According to EAM (force field), Ta₂W₂Mo (Fmm2) (-1.6% axial strain in the [001] direction) has a volume per atom of 16.5 Å³/atom.

At the revTPSS level, Fe₃PtSeTe₃ (P3m1) shows a net magnetization of 0.62 Bohr magnetons per atom.

According to PBE, MnCoPt6 (P4mm) (remark: doubtful: it includes the strain energy of another functional's geometry) has an E_form of -0.19 eV/atom.

According to SevenNet-l3i5 (machine-learned potential), Ge₃Hf₃N₈ (R3̄m) (remark: without LO-TO splitting) has a highest Γ-point phonon frequency of 714 cm^-1.

At the WC level, Ta₂N (P3̄m1) shows a mean density of states in a window of roughly ±0.2 eV centred on EF of 0.389 states/eV per atom and a Fermi velocity averaged over the Fermi surface of 6.488 10⁵ m/s.

At the r2SCAN level, InCu₇O₄ (C2/m) (ε_biax = -1% in the (001) plane) shows an a of 6.292 Å, a b lattice parameter of 5.909 Å, a lattice constant c of 9.241 Å, a theoretical density of 6.124 g/cm3, an average nearest-neighbor distance of 1.885 Å and a smallest first-neighbour distance of copper of 1.819 Å.

At the PET-OMat-S (machine-learned potential) level, Sc2InAl2N5 (C2/m) (-0.5% biaxial strain in the (010) plane) shows an energy relative to the unstrained structure of 0.753 meV/atom and an average in-plane stress (σxx + σyy)/2 (tensile > 0) of -2.242 GPa.

According to PBEsol, Al₂PSb (R3m) has an a of 4.101 Å, a lattice constant c of 20.22 Å, a theoretical density of 3.496 g/cm3 and an average nearest-neighbor distance of 2.448 Å.

According to PBEsol, Fe₂Co₂PdNi₃ (Pmm2) (+3% biaxial strain in (001), no Poisson relaxation) has a net magnetization of 1.41 Bohr magnetons per atom.

At the PBEsol level, TiTaNi₂Al₄ (Pmm2) shows a total density of states (TDOS) at EF of 0.658 states/eV per atom.

According to r2SCAN, SnGeO₄ (F4̄3m) has a theoretical density of 2.878 g/cm3, an average nearest-neighbor distance of 1.754 Å, an a of 8.384 Å and an average distance from the Sn site to its 4 nearest neighbors of 1.908 Å.

At the LDA level, SbBN2 (P-6m2) shows a mean density of states in a window of roughly ±0.2 eV centred on EF of 0.480 states/eV per atom and a Fermi velocity averaged over the Fermi surface of 5.368 10⁵ m/s.